Calculated properties

With HSEsol, we obtain for AlAs₃Te₆ [Pm] a theoretical direct band gap of 0.87 eV, a theoretical band gap with SOC of 0.39 eV, a crystal density of 6.13 g/cc and a decomposition energy (negative if stable) of 18 meV/atom.

Calculations on CuIn3Se5 [P1] with HSE06 yield a theoretical direct band gap of 1.19 eV.

Calculations on TlNdO₃ [R-3] with HSE06+D3 (remark: 4f levels left out) yield a theoretical direct band gap of 3.43 eV.

With HSE06, we obtain for MgAlSbTe [R3m] a theoretical direct band gap of 2.15 eV.

With HSE06, we obtain for CaZnP₂ [P2₁/m] a theoretical direct band gap of 0.75 eV.

Calculations on Li₃LuAt₆ [P312] with HSE06 yield a theoretical direct band gap of 3.29 eV.

With HSE06, we obtain for ZnWN₂ [P6₃mc] a theoretical direct band gap of 1.88 eV, a crystal density of 10.97 g/cc and a decomposition energy (negative if stable) of 6 meV/atom.

With r²SCANh, we obtain for K₂CdGeTeSeS₂ [Cm] a theoretical direct band gap of 2.65 eV and a crystal density of 3.94 g/cc.

With HSE06, we obtain for Hg₂Be₉Te₉ [P3m1] a theoretical direct band gap of 2.30 eV.

With HSE06+D3, we obtain for SiAsTe [Pnna] a theoretical direct band gap of 1.63 eV, a crystal density of 4.93 g/cc and a decomposition energy (negative if stable) of 19 meV/atom.

Calculations on Ac₂CrO₆ [C2/c] with r²SCAN+U yield a theoretical direct band gap of 2.08 eV.

Calculations on GdAu₃O₆ [R-3] with HSE06 yield a theoretical direct band gap of 2.81 eV and a theoretical band gap with SOC of 2.69 eV.

Calculations on Mn₂GaAlSi₂ [P4mm] with r2SCAN yield a theoretical direct band gap of 1.05 eV and a theoretical band gap with SOC of 0.82 eV.

Calculations on PdPt3S4 [P42/m] with HSE06 yield a theoretical direct band gap of 1.02 eV, a crystal density of 9.92 g/cc and a decomposition energy (negative if stable) of 45 meV/atom.

With HSE06, we obtain for ScGaO₃ [R3c] a theoretical direct band gap of 5.75 eV.

Calculations on Y₂CS [R-3m] with HSE06 yield a theoretical direct band gap of 0.74 eV.